DFT results

niobium diantimonide (NbSb2) [C2/m], (1 0 -1) slab, Sb-terminated, with Sb and Nb beneath
functional: r2SCAN meta-GGA
tensile surface stress τ averaged over in-plane directions: 1.4 N/m

(1 0 1) Ti4TaC4 surface [I4/m], Ti-terminated, with C and Ti beneath
functional: r2SCAN meta-GGA
tensile surface stress τ averaged over in-plane directions: 0.9 N/m

(1 1 1) vacancy-ordered double perovskite rubidium hexabromopalladate surface, RbBr3-terminated, with Pd beneath
functional: r2SCAN+rVV10
tensile surface stress τ averaged over in-plane directions: 0.1 N/m

WMo3 [Fm-3m], (111) surface, ending in half a plane of Mo over Mo and W
functional: r2SCAN meta-GGA
tensile surface stress τ averaged over in-plane directions: 2.3 N/m

(1 1 2) LaGa2Al2 surface [I4/mmm], Ga-terminated, with LaAl2 beneath
functional: r2SCAN meta-GGA
tensile surface stress τ averaged over in-plane directions: 2.4 N/m

(10-11) Mg3Au surface [P-3c1], terminated by half a layer of MgAu, with Mg beneath
functional: r2SCAN meta-GGA
tensile surface stress τ averaged over in-plane directions: 0.4 N/m

(0001) Mo9Se11 surface [P6_3/m], Se-terminated, with 3 Mo, 3 Se and Mo3Se3 beneath
functional: r2SCAN meta-GGA
tensile surface stress τ averaged over in-plane directions: 0.1 N/m

Pd9Te4 [P21/c], (001) surface, ending in Te over Pd4Te
functional: r2SCAN meta-GGA
tensile surface stress τ averaged over in-plane directions: 1.1 N/m